DFT results

We ran r2SCAN on c-Si (Fd-3m) at a substitutional V doping level of 3.9×10²⁰ cm⁻³ (atomic fraction 0.781%) (periodic array of neutral dopants, at the undoped r2SCAN lattice, no spin-orbit coupling) (remark: not checked against measurements; its carriers are neither clearly free nor bound) and found that its V contribution to the conduction band minimum is 4.4 % and its Ec(minority spin) − Ec(majority spin) is -0.015 eV.